Calculations on a Ga atom (bonded to 4 O; 2.94 Å from the defect) at an O vacancy holding one H (charge +1; as H on metal; the missing O was bonded to 3 Ga; nearest metals Ga at 1.8 Å, Ga at 1.9 Å, Ga at 2.9 Å, Ga at 3.5 Å and Zn at 3.5 Å) in amorphous Ga-Zn oxide (Ga:Zn = 2:1) with r²SCAN (remark: not checked against measurements; a learned potential made the glass; without the cell's charged background, about 0.2 eV higher per unit of positive charge; with the core hole its sign may differ) yield an initial-state Ga 1s core-level shift (CLS) from the mean Ga binding energy in the defect-free film of 0.01 eV and an initial-state Ga 1s core-level binding energy shift relative to the same atom in the defect-free structure of 0.41 eV.
With r²SCAN, we obtain for a Ga atom (bonded to 4 O; 3.97 Å from the defect) at interstitial H (charge -1; as a hydroxyl; nearest metals Ga at 2.4 Å, Ga at 2.5 Å, Zn at 2.8 Å, Ga at 2.9 Å and Ga at 3.0 Å) in amorphous Ga-Zn oxide (Ga:Zn = 5:1) (remark: not checked against measurements; a learned potential made the glass; metals trap two of the electrons; includes a lasting rearrangement of the glass; without the cell's charged background, about 0.2 eV higher per unit of positive charge; with the core hole its sign may differ) an initial-state Ga 1s core-level shift (CLS) from the mean Ga binding energy in the defect-free film of 0.18 eV and an initial-state Ga 1s core-level binding energy shift relative to the same atom in the defect-free structure of -0.21 eV.
Calculations on a Ga atom (bonded to 4 O; 3.54 Å from the defect) at an O vacancy (charge +2; the missing O was bonded to 1 In and 2 Ga; nearest metals Ga at 2.0 Å, Ga at 2.1 Å, In at 2.2 Å, Ga at 3.3 Å and Ga at 3.5 Å) in a-In-Ga-O (cation ratio In:Ga = 1:2) with r²SCAN (remark: not checked against measurements; a learned potential made the glass; without the cell's charged background, about 0.2 eV higher per unit of positive charge; with the core hole its sign may differ) yield an initial-state Ga 1s core-level shift (CLS) from the mean Ga binding energy in the defect-free film of 0.45 eV and an initial-state Ga 1s core-level binding energy shift relative to the same atom in the defect-free structure of 0.57 eV.
With r²SCAN, we obtain for a Ga atom (bonded to 4 O; 3.27 Å from the defect) at an O vacancy (charge +2; the missing O was bonded to 3 Ga; nearest metals Ga at 2.1 Å, Ga at 2.2 Å, Ga at 3.0 Å, Ga at 3.1 Å and Ga at 3.3 Å) in amorphous-phase Ga2O3 (remark: not checked against measurements; a learned potential made the glass; without the cell's charged background, about 0.2 eV higher per unit of positive charge; with the core hole its sign may differ) an initial-state Ga 1s core-level shift (CLS) from the mean Ga binding energy in the defect-free film of 0.46 eV and an initial-state Ga 1s core-level binding energy shift relative to the same atom in the defect-free structure of 0.17 eV.
Calculations on a Ga atom (bonded to 4 O; to 5 O without the defect; 3.53 Å from the defect) at interstitial H (charge -1; as a hydroxyl; nearest metals In at 2.6 Å, Ga at 2.8 Å, In at 2.9 Å, Ga at 3.0 Å and In at 3.1 Å) in amorphous 2:3:1 indium-gallium-zinc oxide with r²SCAN (remark: not checked against measurements; a learned potential made the glass; metals trap two of the electrons, and in HSE06 such forms are almost never as stable as charge +1; includes a lasting rearrangement of the glass; without the cell's charged background, about 0.2 eV higher per unit of positive charge; with the core hole its sign may differ) yield an initial-state Ga 1s core-level shift (CLS) from the mean Ga binding energy in the defect-free film of 0.28 eV and an initial-state Ga 1s core-level binding energy shift relative to the same atom in the defect-free structure of 0.16 eV.
Calculations on a Ga atom (bonded to 4 O; 3.82 Å from the defect) at an O vacancy (charge 0; the missing O was bonded to 3 In and 1 Zn; nearest metals Zn at 1.9 Å, In at 1.9 Å, In at 2.1 Å, In at 2.3 Å and Ga at 3.3 Å) in amorphous 2:1:3 indium-gallium-zinc oxide with r²SCAN (remark: not checked against measurements; a learned potential made the glass; with the core hole its sign may differ) yield an initial-state Ga 1s core-level shift (CLS) from the mean Ga binding energy in the defect-free film of 0.03 eV and an initial-state Ga 1s core-level binding energy shift relative to the same atom in the defect-free structure of 0.03 eV.
Calculations on a Ga atom (bonded to 4 O; to 5 O without the defect; 2.50 Å from the defect) at interstitial H (charge +1; as a hydroxyl; nearest metals Ga at 2.5 Å, Ga at 2.5 Å, In at 2.8 Å, In at 2.8 Å and Ga at 3.2 Å) in amorphous-phase InGaZnO4 with r²SCAN (remark: not checked against measurements; a learned potential made the glass; includes a lasting rearrangement of the glass; without the cell's charged background, about 0.2 eV higher per unit of positive charge; with the core hole its sign may differ) yield an initial-state Ga 1s core-level shift (CLS) from the mean Ga binding energy in the defect-free film of 0.07 eV and an initial-state Ga 1s core-level binding energy shift relative to the same atom in the defect-free structure of 0.32 eV.
Calculations on a Ga atom (bonded to 4 O; 3.93 Å from the defect) at an O vacancy (charge +2; the missing O was bonded to 2 Ga and 1 Zn; nearest metals Ga at 2.0 Å, Ga at 2.4 Å, Zn at 2.7 Å, Ga at 3.5 Å and Ga at 3.7 Å) in amorphous Ga-Zn oxide (Ga:Zn = 1:1) with r²SCAN (remark: not checked against measurements; a learned potential made the glass; without the cell's charged background, about 0.2 eV higher per unit of positive charge; with the core hole its sign may differ) yield an initial-state Ga 1s core-level shift (CLS) from the mean Ga binding energy in the defect-free film of 0.42 eV and an initial-state Ga 1s core-level binding energy shift relative to the same atom in the defect-free structure of -0.10 eV.
Calculations on a Ga atom (bonded to 5 O; 3.48 Å from the defect) at an O vacancy with one H 2.3 Å away (charge -1; as H on metal; the missing O was bonded to 2 In and 2 Ga; the metals nearest to the vacant site are In at 1.8 Å, Ga at 2.2 Å, In at 2.4 Å, Ga at 2.4 Å and In at 2.8 Å) in amorphous 3:2:1 indium-gallium-zinc oxide with r²SCAN (remark: not checked against measurements; a learned potential made the glass; metals trap two of the electrons, and in HSE06 such forms are almost never as stable as charge +1; without the cell's charged background, about 0.2 eV higher per unit of positive charge; with the core hole its sign may differ) yield an initial-state Ga 1s core-level shift (CLS) from the mean Ga binding energy in the defect-free film of -0.09 eV and an initial-state Ga 1s core-level binding energy shift relative to the same atom in the defect-free structure of 0.08 eV.
With r²SCAN, we obtain for a Ga atom (bonded to 4 O; 2.56 Å from the defect) at interstitial H (charge +1; as a hydroxyl; nearest metals Ga at 2.3 Å, Ga at 2.5 Å, In at 2.5 Å, Ga at 2.6 Å and Ga at 3.0 Å) in amorphous In-Ga oxide (In:Ga = 1:5) (remark: not checked against measurements; a learned potential made the glass; without the cell's charged background, about 0.2 eV higher per unit of positive charge; with the core hole its sign may differ) an initial-state Ga 1s core-level shift (CLS) from the mean Ga binding energy in the defect-free film of -0.41 eV and an initial-state Ga 1s core-level binding energy shift relative to the same atom in the defect-free structure of 0.31 eV.
With r²SCAN, we obtain for a Ga atom (bonded to 5 O; 3.12 Å from the defect) at an O vacancy holding one H (charge -1; as H on metal; the missing O was bonded to 1 In and 2 Ga; nearest metals Ga at 1.7 Å, Ga at 1.9 Å, In at 1.9 Å, In at 3.2 Å and In at 3.3 Å) in a-In-Ga-O (cation ratio In:Ga = 2:1) (remark: not checked against measurements; a learned potential made the glass; it may ionize in a larger cell; metals trap two of the electrons, and in HSE06 such forms are almost never as stable as charge +1; without the cell's charged background, about 0.2 eV higher per unit of positive charge; with the core hole its sign may differ) an initial-state Ga 1s core-level shift (CLS) from the mean Ga binding energy in the defect-free film of 0.02 eV and an initial-state Ga 1s core-level binding energy shift relative to the same atom in the defect-free structure of -0.01 eV.
Calculations on a Ga atom (bonded to 5 O; 3.89 Å from the defect) at an O vacancy holding one H (charge +1; as H on metal; the missing O was bonded to 2 In and 2 Ga; nearest metals Ga at 1.6 Å, In at 2.2 Å, In at 2.3 Å, Ga at 2.6 Å and Ga at 3.6 Å) in a-In-Ga-O (cation ratio In:Ga = 1:1) with r²SCAN (remark: not checked against measurements; a learned potential made the glass; without the cell's charged background, about 0.2 eV higher per unit of positive charge; with the core hole its sign may differ) yield an initial-state Ga 1s core-level shift (CLS) from the mean Ga binding energy in the defect-free film of 0.30 eV and an initial-state Ga 1s core-level binding energy shift relative to the same atom in the defect-free structure of 0.04 eV.